1. Ag18Ca9Cd2Ga16 [C2/m, monoclinic], two solute atoms far from each other: HSE06 average DOS within approximately ±0.4 eV of the Fermi level 0.414 states/eV per atom